When C6H20Br2N2O2 (space group P-1, triclinic) is calculated with r2SCAN+rVV10, the average C Bader charge is 0.24 e, the average H Bader charge is 0.24 e, the average O Bader charge is -1.24 e, the average N Bader charge is -1.11 e and the average Br Bader charge is -0.74 e. When Sr2PdPtSn4 (space group Amm2) is calculated with DFT (r2SCAN), the bare Drude plasma energy is 4.39 eV, the smallest eigenvalue of the unscreened plasma frequency tensor is 4.07 eV, the lowest bulk plasmon energy is 12.57 eV, the total solar absorptance of an opaque surface is 46 %, the light transmittance τv of a 10 nm layer is 31 % and the width of the hyperbolic region is 0.00 eV. When C10H10BrNO3S (space group P-1, triclinic) is calculated with r2SCAN+rVV10, the average volume per atom is 10.4 A^3/atom. We ran DFT (r2SCAN) on Zr3Ir2PdZn3 (space group P-62m) and found that its average volume per atom is 17.1 A^3/atom. We ran DFT (r2SCAN) on Y2PdGa2 (space group C2/m) and found that its distance between the nearest palladium and gallium atoms is 2.53 Å, its closest Ga–Ga contact distance is 2.60 Å and its distance between the nearest yttrium and gallium atoms is 3.05 Å. We ran r2SCAN+rVV10 on Ca4SnBiH (space group Cmcm, orthorhombic) and found that its mean Bader atomic volume of calcium is 15.9 Å^3, its mean Bader atomic volume of tin is 57.8 Å^3, its mean Bader atomic volume of bismuth is 56.3 Å^3 and its mean Bader atomic volume of hydrogen is 12.9 Å^3. When SrNi3Rh4O12 (space group Im-3) is calculated with r2SCAN+U, the magnetization is 0.11 T and the degree of spin polarisation at the Fermi energy is 100 %. When Na2MgHfTe4 (space group P2/m, monoclinic) is calculated with r2SCAN+rVV10, the Hf quadrupolar coupling constant CQ (absolute value) is 736 MHz and the highest Hf NQR frequency is 154 MHz. When C9H13NO3 (space group P-1, triclinic) is calculated with r2SCAN+rVV10, the energy separation between the two highest valence bands is 0.22 eV. When Ga2Al2As2O9 (space group Pbam, orthorhombic) is calculated with DFT (r2SCAN), the electron effective mass me* along the a direction is 0.57 m₀, the electron effective mass along the c axis is 0.75 m₀ and the electron m* (∥ b) is 1.5 m₀. When CoNiZn2 (space group P4/mmm, tetragonal) is calculated with DFT (r2SCAN), the largest sphere-integrated spin magnetic moment is 1.38 μ_B. We ran DFT (r2SCAN) on Ag4Au3In (space group C2/m) and found that its average Ag Bader charge is 0.08 e, its average Au Bader charge is -0.29 e and its average In Bader charge is 0.57 e. We ran DFT (r2SCAN) on HfPtGa6 (space group R-3m, rhombohedral) and found that its N(EF) is 0.28 per eV per atom. We ran DFT (r2SCAN) on Cu3AuS2 (space group R-3m, rhombohedral) and found that its formation energy from the elements is -0.12 eV atom⁻¹. When Sc6Te2Se (space group C2/m, monoclinic) is calculated with DFT (r2SCAN) (remark: metallic, and in good metals electrons carry most of the heat), the κel at room temperature from the Wiedemann–Franz relation is 8.9 W/m-K, the B/G is 1.72, the longitudinal acoustic velocity is 5.19 km s⁻¹, the vt is 2.97 km s⁻¹, the average sound velocity is 3.30 km s⁻¹, the T_Debye is 346 K and the minimum lattice thermal conductivity κ_min is 0.77 W/m-K. We ran r2SCAN+rVV10 on BaLaCuTeSeS (space group Pnma) and found that its La quadrupolar coupling constant CQ (absolute value) is 30.6 MHz, its highest La NQR frequency is 6.23 MHz, its Vzz(Cu) is 2.69 ×10²¹ V/m², its quadrupole asymmetry parameter for copper is 0.51, its Cu quadrupolar coupling constant CQ (absolute value) is 14.3 MHz and its highest Cu NQR frequency is 7.47 MHz. We ran r2SCAN+rVV10 on C18H16S2 (space group P-1) and found that its theoretical band gap Eg is 1.81 eV. We ran r2SCAN+U on pyroxene CaCoGe2O6 and found that its average cobalt spin moment with its induced spin polarisation included is 3 μ_B. We ran DFT (r2SCAN) on MoMn4Ga (space group F-43m, cubic) and found that its N(EF) is 0.93 per eV per atom. We ran DFT (r2SCAN) on PdAs2F8 (space group C2/m, monoclinic) and found that its r2SCAN band gap without spin-orbit coupling is 0.95 eV. When Sr2MgAu7 (space group P-4m2) is calculated with DFT (r2SCAN), the bare Drude plasma energy is 4.30 eV, the smallest eigenvalue of the unscreened plasma frequency tensor is 4.14 eV, the lowest bulk plasmon energy is 7.29 eV, the plasmonic quality factor −ε1/ε2 at 633 nm is 0.79, the total solar absorptance of an opaque surface is 36 % and the light transmittance τv of a 10 nm layer is 45 %. We ran DFT (r2SCAN) on the Mössbauer signal from 121Sb nuclei in Ca2Ir2Sb (space group C2/c, monoclinic) and found that its Sb Mössbauer isomer shift with respect to InSb is 1.91 mm/s, its Sb Mössbauer quadrupole coupling constant e²qQ is -3.63 mm/s, its Vzz(Sb) is 8.27 ×10²¹ V/m² and its quadrupole asymmetry parameter for antimony is 0.76. When Sc2HfRh5B2 (space group P4/mbm) is calculated with DFT (r2SCAN), the Im ε_inter at ħω = 0.5 eV is 54, the Im ε_inter at ħω = 0.75 eV is 54, the Im ε_inter at ħω = 1 eV is 31, the Im ε_inter at ħω = 1.25 eV is 23, the Im ε_inter at ħω = 1.5 eV is 18 and the Im ε_inter at ħω = 2 eV is 15. When NaBa3Nd3Si6O20 (space group Ama2, orthorhombic) is calculated with DFT (r2SCAN), the me* is 0.51 m₀. We ran r2SCAN+U on MnAmTeO6 (space group C2/c) and found that its formation energy from the elements is -2.10 eV atom⁻¹. We ran r2SCAN with spin–orbit coupling on Ba2NbWN5 (space group Cmc21, orthorhombic) and found that its spin-orbit-induced spin splitting in the valence band is 41 meV, its conduction-band spin splitting Δc is 91 meV and its linear spin-splitting coefficient of the conduction band is 0.80 eV Å. We ran r2SCAN+U on In2UBr2Cl4 (space group C2/m) and found that its distance between the nearest uranium and chlorine atoms is 2.64 Å, its distance between the nearest uranium and bromine atoms is 2.79 Å and its distance between the nearest indium and chlorine atoms is 3.06 Å. We ran DFT (r2SCAN) on YPd4Sn12 (space group Im-3) and found that its formation energy from the elements is -0.28 eV atom⁻¹. When Hf3Pd2Al4 (space group C2/m, monoclinic) is calculated with DFT (r2SCAN), the DOS(EF) (with SOC) is 0.57 per eV per atom. When Au2InBi (space group Pmmn, orthorhombic) is calculated with DFT (r2SCAN), the width of the hyperbolic region is 0.00 eV and the average imaginary part of the interband relative permittivity (800–2500 nm) is 65. We ran DFT (r2SCAN) on MgAu5 (space group P-62m) and found that its absorption cross section per unit volume of a small sphere in water from 400 to 700 nm is 31 μm²/μm³ and its absorption cross section per unit volume of a small sphere in water from 700 to 1350 nm is 2.0 μm²/μm³. We ran r2SCAN+rVV10 on CsRb2ThI8 (space group P2/m, monoclinic) and found that its Cs 5p orbital occupancy per atom is 6.0, its band center ε_5p − EF of occupied Cs states is -8.69 eV, its Rb 4p orbital occupancy per atom is 6.0, its band center ε_4p − EF of occupied Rb states is -11.20 eV, its Th 6d orbital occupancy per atom is 2.3 and its Th 5f orbital occupancy per atom is 0.6.